First-principles data

Ga₃AlSb₄ (No. 215) by HSE06 → theoretical band gap 1.02 eV
Ba₂NiZr₃F₂₀ (No. 1) by r2SCAN → volume 15.4 Å³ per atom
Sr₂CaWO₆ (No. 59) by HSE06 with spin-orbit coupling where it matters, at 300 K → density-of-states mass of the electrons in HSE06 3.10 mₑ
T1-phase NaNbO3 (Cmcm) by HSE06 → theoretical band gap 3.14 eV [measured: NaNbO3 (Pbcm): band gap = 3.4 eV (approximate typical value)]
Y₂O₂(SeO₃) (No. 14) by r2SCAN → formation energy -2.79 eV per atom
Rb₂NaSbCl₆ (No. 225) by r2SCAN+rVV10 → net magnetic moment 0.00 μB per atom
orthorhombic aluminum molybdate, zinc substitutional on aluminum by the study of a defect (r2SCAN, against HSE06's band edges, with one trapped carrier's self-interaction removed) → defect's formation energy in mid-gap, under the growth that favours it 0.90 eV
Nb₄SiTe₄ (No. 55) by r2SCAN+rVV10 → density 6.39 g/cm³, energy above competing phases -98 meV/atom, cohesive energy 5.37 eV/atom, states at Fermi level 0.13 per eV per atom